DFT results

According to HSE06, C_O-H complex near the a-SiO₂/a-InGaZnO₄ interface (1.7 Å from interface 1 on the amorphous InGaZnO₄ side) (remark: one site in one model; this method missed its lab check) has an isotropic C-13 hyperfine coupling of the atom with the most spin (charge state +2) of 71.0 MHz.
At the r²SCAN ΔSCF on r²SCAN+rVV10 geometries level, a C atom (bonded to 3 H and Si, and to Hf of the surface) of intact adsorbed SiMe4 on clean m-HfO₂(001) (at a coverage of 0.95/nm²) (remark: not checked against measurements; the surface is metastable, as it has a lower form) shows a core-level C 1s binding-energy shift (relative to C bonded to 3 H and Si in gaseous SiMe4) of -0.15 eV, an initial-state part of the C 1s shift (relative to C bonded to 3 H and Si in gaseous SiMe4) of 1.36 eV and a final-state (screening) part of the C 1s shift (relative to C bonded to 3 H and Si in gaseous SiMe4) of -1.51 eV.
At the PBEsol + Landauer transport level, Cu segregated to the Σ3 (111)[11̄0] symmetric tilt GB in body-centred cubic W (at interstitial sites, 5.75 atoms nm⁻² of solute) (remark: the same calculation in r2SCAN missed its lab check on pure metals' clean boundaries; may not be converged) shows a specific resistance added to the clean boundary's of -0.46 fΩ m², a specific resistance of 0.952 fΩ m², a mean electron reflection probability of 46.9 % and a Landauer conductance per area of 0.4930 ×10¹⁵ S/m².
At the HSE06 level, a Si dangling-bond site (backing atoms Si, Si, O) with incorporated bromine in the vicinity of the interface of HfO₂ with (001)-oriented Si (0.5 Å below the upper HfO₂/Si(001) interface (interface 1), in the Si) (remark: one site in one model; the site was built around H, so may be tight; a lower structure may be missing; the passivant also bonds to other atoms; not checked against measurements) shows a passivation reaction energy (negative if exothermic) exchanging atoms with Br2 molecules (Fermi level at mid-gap of Si) of -1.78 eV and a passivation reaction energy (negative if exothermic) from HBr, releasing 1/2 H2 (Fermi level at mid-gap of Si) of -1.24 eV.
According to r²SCAN+rVV10, a free-standing (110) film of 4 cation layers cut from rutile (P42/mnm) SnO2 (2×1 cell, with 2 NH3 taken up on each face per 43 Å² cell) (remark: not checked against measurements) has a change from the bulk in the spacing between cation layers 1 and 2 (counted from the surface, mean of both faces) of 0.2 % and a change from the bulk in the spacing between cation layers 2 and 3 (counted from the surface, mean of both faces) of 0.0 %.
According to r²SCAN+rVV10, the etch step (*Cl)2(*O)2(*OH)InCl → the surface without it + InCl3(g) (InCl3 leaving; once the site has reacted with 3 HCl) on bare (111)-oriented bixbyite In₂O₃ surface (1.78 nm² surface cell) (remark: not checked against measurements; other bonds change too) has a reaction energy (to the separated products) of 2.99 eV and a desorption energy of the gaseous product of 2.78 eV.
According to r²SCAN with HSE06 band edges, the Mo_Ga defect in cubic ordered Ga₀.₈₇₅Al₀.₁₂₅As (F4̄3m) (ordered alloy, substitution at a 4a site surrounded by 4 arsenic atoms on average 2.46 Å away, grown to best favour this substitution, with molybdenum and gallium chemical potentials of -0.36 and -0.65 eV referenced to the pure elements) (remark: not checked against measurements) has a formation energy with Fermi level at valence band top (charge +3) of 2.50 eV, a formation energy with Fermi level at valence band top (charge +1) of 1.55 eV, a formation energy with Fermi level at valence band top (charge 0) of 2.56 eV, a formation energy with Fermi level at valence band top (charge -1) of 3.67 eV and a formation energy with Fermi level in mid gap of 2.29 eV.
At the PBEsol on HSE06 geometries level, the Pd_Al defect in w-AlN (charge -1, spin 1, about Cs symmetry, nucleus: N with 4 Al at 1.90 to 1.91 Å, 3.04 Å from the atom with the most spin) shows an isotropic ¹⁴N hyperfine coupling a of 4.80 MHz, an axial ¹⁴N hyperfine coupling b (A∥ = a + 2b) of 0.86 MHz, a quadrupole coupling eQVzz/h of ¹⁴N of 0.16 MHz and a net spin on the atom (in its Voronoi cell) of 0.038 electrons.
According to rev-vdW-DF2, Rh(CH₂CHCH₂)₃_ads → Rh(CH₂CHCH₂)₂_ads + CH₂CHCH₂_ads on the Rh(111) slab (areal density of preadsorbed CH₂CHCH₂ = 1.9 nm⁻²) (surface cell area 1.57 nm²) (remark: this method missed its lab check on clean surfaces' barriers; the barrier may be far too high, as the path may not begin at the reactant's lowest pose; DFT didn't follow the whole path) has an activation barrier from the adsorbed reactant of 0.71 eV.
According to LC-ωPBE-D3(BJ)/SMD//B3LYP-D4 with no outer waters and a literature proton hydration energy, the aqueous equilibrium [Fe(C3H4N2)2(H2O)4]³⁺ ⇌ [Fe(C3H4N2)2(OH)(H2O)3]²⁺ + H⁺ (ligand, in any protonation state: imidazole) (remark: the same calculation in ωB97M-V/SMD missed its lab check; the method's mean absolute error on like measurements is 4.1 log units) has a pKa at 25 °C of -2.8.
At the r²SCAN with semicore states level, an In atom (bonded to 6 O at 2.10 to 2.36 Å) in amorphous In-Ga-Zn-O (In:Ga:Zn = 3:2:1) (pristine, quenched model 8) (remark: such values missed their lab check, which had only other elements; a learned potential made the glass) shows a quadrupole coupling C_Q of ¹¹⁵In of 260 MHz.
At the PBEsol level, wurtzite-structure AlN containing 16.7 at.% magnesium and 16.7 at.% silicon relative to total cations ((0001) film, biaxial strain ε = 0%, one Al₃₂Mg₈Si₈N₄₈ quasirandom cell, lowest-lying unconstrained +P to −P path found, 48 f.u.) (remark: not checked against measurements) shows a switching barrier of 84.8 meV per formula unit.
According to r²SCAN with a full core hole, an O atom (neighbours In at 2.16 Å (which has 5 O), In at 2.21 Å (6 O), In at 2.22 Å (6 O), In at 2.31 Å (5 O)) in In-Ga-O in the amorphous phase (In:Ga at. ratio 2:1) (pristine, quenched model 3, 1 eV broadening, energies calibrated against the measured ZnO peak) (remark: such values missed their lab check; a learned potential made the glass) has an onset of the O K-edge absorption (where the cross-section reaches 0.25 Mb) of 531.58 eV, a centroid of the O K-edge absorption (over 528 to 548 eV) of 538.08 eV, a peak energy of the O K-edge absorption (1st of 3 peaks) of 533.1 eV, a peak energy of the O K-edge absorption (2nd of 3 peaks) of 538.0 eV and a peak energy of the O K-edge absorption (3rd of 3 peaks) of 546.5 eV.
At the r2SCAN level, a nearest-neighbor Y_Hf–C_O pair in ordered Hf₀.₅Zr₀.₅O₂ (Pc) (polar orthorhombic phase, Hf and Zr in alternate (001) planes, charge -1, at a 4-fold site of O, C1 symmetry, atom: the defect's C, with 1 O, 2 Zr, 1 Hf and 1 Y as neighbours) shows a single-atom (Einstein) wavenumber (stiffest axis, with all other atoms held) of 803 cm-1, a single-atom (Einstein) wavenumber (middle axis, with all other atoms held) of 586 cm-1 and a single-atom (Einstein) wavenumber (softest axis, with all other atoms held) of 528 cm-1.
According to rev-vdW-DF2, WOF₄(ads) → WOF₃(ads) + F(ads) on WSi₂(112) (tetragonal, Si termination, O precoverage 12.1 nm⁻²) (surface cell area 1.24 nm²) (remark: this method missed its lab check on clean surfaces' barriers; the surface itself rearranges; the layer rearranges into a higher form than its reference, and a lower one may exist; the barrier may be too high, as the path starts above the reactants' lowest state; may include a further rebuilding of the surface; DFT didn't follow the whole path; an earlier saddle may be higher) has a reverse activation barrier from the separately adsorbed products of 1.73 eV.
According to HSE06, a nearest-neighbor Ti_Hf–P_Si pair in tetragonal HfSiO₄ (I4₁/amd) (charge -3, spin 1, about C1 symmetry, nucleus: P with 3 O at 1.56 to 1.60 Å and 1 Si at 2.33 Å, part of the defect, 2.88 Å from the atom with the most spin) (remark: the isotropic part lacks core polarization) has a principal ³¹P hyperfine value (smallest in size) of -0.63 MHz, a principal ³¹P hyperfine value (middle in size) of -1.72 MHz and a principal ³¹P hyperfine value (largest in size) of 3.47 MHz.